Computed values

triclinic Rb16W7O29 in P1 was studied in r2SCAN, where its formation energy equals -2.3 eV/atom. HfZr3Mn4Si4 in Pm was studied in r2SCAN, where its formation energy equals -0.8 eV/atom. Within rev-vdW-DF2, trigonal MoSeS in P-3m1 is found to have a formation energy of -0.8 eV/atom. Within r2SCAN+U+rVV10, trigonal MgV2F12 in P31c is found to have a formation energy of -3.0 eV/atom. Within r2SCAN, ScCu in Cmcm is found to have a formation energy of -0.2 eV/atom. Within HSE06+D3, monoclinic PbThO4 in P2_1/c is found to have a formation energy of -2.4 eV/atom. monoclinic Ba2(SO4)2·H2O in P2_1/m was studied in r2SCAN, where its formation energy equals -2.1 eV/atom. Within HSE06, orthorhombic RaTiO3 in Pbcm is found to have a formation energy of -3.1 eV/atom. Within r2SCAN+rVV10, monoclinic Sr2YBiO6 in P2_1/c is found to have a formation energy of -2.7 eV/atom. rhombohedral Hf2N3H2 in R-3m was studied in rev-vdW-DF2, where its formation energy equals -1.2 eV/atom. Within r2SCAN, tetragonal Re3TcGa2Al2Si4 in P4mm is found to have a formation energy of -0.5 eV/atom. rhombohedral Ni2SiP3 in R-3 was studied in LDA, where its formation energy equals -0.4 eV/atom. Within r2SCAN, Yb2Ta6C7 in P-3m1 is found to have a formation energy of -0.6 eV/atom. Mg6NiFeO8 in I4/mmm was studied in r2SCANh, where its formation energy equals -2.6 eV/atom. orthorhombic V4W5S in Cmcm was studied in PBEsol, where its formation energy equals -0.3 eV/atom. Within r2SCAN, trigonal Ni8O7 in P-3m1 is found to have a formation energy of -1.0 eV/atom. Within r2SCAN, monoclinic LaInTi2Sb2O12 in P2/c is found to have a formation energy of -2.5 eV/atom. orthorhombic CaRh2B2 in Fddd was studied in r2SCAN, where its formation energy equals -0.7 eV/atom. Within r2SCAN, rhombohedral ScSbO3 in R3m is found to have a formation energy of -2.6 eV/atom. Within r2SCAN, monoclinic ScHf5N5 in C2/m is found to have a formation energy of -1.8 eV/atom. Within r2SCAN, triclinic Rb9ScRh8Sn12O42 in P-1 is found to have a formation energy of -1.7 eV/atom. Within r2SCAN, trigonal Re3B4 in P-3m1 is found to have a formation energy of -0.4 eV/atom. FeCr7N8 in P2/m was studied in r2SCAN, where its formation energy equals -0.7 eV/atom. Within r2SCAN, cubic ordered Hf0.5Ti0.5Fe in Fm-3m is found to have a formation energy of -0.1 eV/atom. tetragonal Na5TaWSe8 in P-4 was studied in r2SCAN+rVV10, where its formation energy equals -1.0 eV/atom. Within r2SCAN+rVV10, hexagonal Th2Mg3Bi3 in P6_3/mcm is found to have a formation energy of -0.3 eV/atom. TaTe2 in C2/m was studied in rev-vdW-DF2, where its formation energy equals -0.3 eV/atom. Pr2IrAg in P21/m (no spin) was studied in r2SCAN, where its formation energy equals -0.5 eV/atom. Within HSE06, rhombohedral MgSn(CO3)2 in R-3 is found to have a formation energy of -1.7 eV/atom. Within r2SCAN, Sc4Hf4Hg3PbB12 in P3m1 is found to have a formation energy of -0.8 eV/atom. Within HSE06, monoclinic ZnBeGeSiN4 in Pc is found to have a formation energy of -0.7 eV/atom. trigonal LiGe6(BF4)N6F6 in P-3 was studied in vdW-DF-cx, where its formation energy equals -1.5 eV/atom.